Compound & Symmetry & Case & Method & Result & lab value \\
\hline
monoclinic Gd₂O₃ & No. 12 & - & DFT-r2SCAN & density ρ 8.33 g/cm^3; decomposition energy (negative if stable) 26 meV atom⁻¹; E_coh per atom 7.01 eV/atom & Gd2O3 (cubic, Ia-3): density 7.41 g/cm³ \\
AuCu3-type Sn₃Y & - & - & DFT-r2SCAN & bulk modulus K 63 GPa & - \\
tetragonal BO₄Ta & No. 141 & temperature: 300, grain: 1000 & Boltzmann equation in r²SCAN & mean κ_lat at T = 300 K obtained by solving the phonon Boltzmann equation with r2SCAN force constants 46.14 W/mK; lattice thermal conductivity along the least conductive direction at 300 K (BTE, r2SCAN) 43.16 W/mK; κph anisotropy ratio (max/min, 300 K, r2SCAN-BTE) 1.21; average phonon broadening relative to mode frequency at 300 K from the BTE with the r2SCAN functional 0.65 %; relative coherence contribution to the lattice thermal conductivity at 300 K (BTE, r2SCAN) 0.99 %; direction-averaged κL (r2SCAN, phonon BTE, 300 K, grain size 1000 nm) 35.26 W/mK & - \\
orthorhombic Al₂MgP₄Si & No. 26 & - & r²SCAN, of the electrons alone, at long wavelengths & linear birefringence 0.040; index of refraction 2.751 & - \\